Relaxed structures from a DFT study of the reaction Co(CH3N(CH2)CH2CH2N(CH3)CH3)* → Co* + CH3N(CH2)CH2CH2N(CH3)CH3* on Al/Co-terminated CoAl(110) precovered with 2.2 I per nm²

They can include metastable forms and reference structures, such as a clean host or a free molecule. Learned potentials proposed many of the starting structures, and made any amorphous part.

A slab (Al32Co32I2), relaxed in rev-vdW-DF2 with the first 32 atoms held:
66
Lattice="9.8332 0 0 -3.2777 9.2708 0 0 0 25" pbc="T T F"
Al 0 0 6
Co 2.458 0 6
Al 4.917 0 6
Co 7.375 0 6
Co -0.819 2.318 6
Al 1.639 2.318 6
Co 4.097 2.318 6
Al 6.555 2.318 6
Al -1.639 4.635 6
Co 0.819 4.635 6
Al 3.278 4.635 6
Co 5.736 4.635 6
Co -2.458 6.953 6
Al 0 6.953 6
Co 2.458 6.953 6
Al 4.917 6.953 6
Co 0.819 1.159 8.007
Al 3.278 1.159 8.007
Co 5.736 1.159 8.007
Al 8.194 1.159 8.007
Al 0 3.477 8.007
Co 2.458 3.477 8.007
Al 4.917 3.477 8.007
Co 7.375 3.477 8.007
Co -0.819 5.794 8.007
Al 1.639 5.794 8.007
Co 4.097 5.794 8.007
Al 6.555 5.794 8.007
Al -1.639 8.112 8.007
Co 0.819 8.112 8.007
Al 3.278 8.112 8.007
Co 5.736 8.112 8.007
Co 2.458 0 10.006
Co 7.375 0 9.992
Al 9.824 0.006 10.033
Co -0.816 2.315 10
Al 1.639 2.318 10.02
Co 4.093 2.321 10
Al 6.555 2.318 9.997
Co 0.82 4.635 10.007
Al 3.287 4.629 10.034
Co 5.736 4.635 9.992
Al 8.185 4.642 10.034
Co -2.454 6.95 10
Al 0 6.953 10.02
Co 2.455 6.956 9.999
Al 4.917 6.953 9.997
Al 1.648 9.264 10.033
Co 5.773 1.201 11.936
Co 7.338 3.433 11.935
Co 4.136 5.838 11.935
Co 5.699 8.069 11.936
Co 0.852 1.205 11.999
Co 2.429 3.428 12.001
Co -0.787 5.843 12
Co 0.788 8.064 11.999
Al 3.358 1.113 12.059
Al 8.214 1.137 12.132
Al -0.08 3.522 12.062
Al 4.898 3.499 12.133
Al 1.721 5.748 12.06
Al 6.577 5.772 12.133
Al 3.258 8.134 12.133
Al -1.719 8.157 12.06
I 1.63 2.318 14.229
I 0.008 6.952 14.229
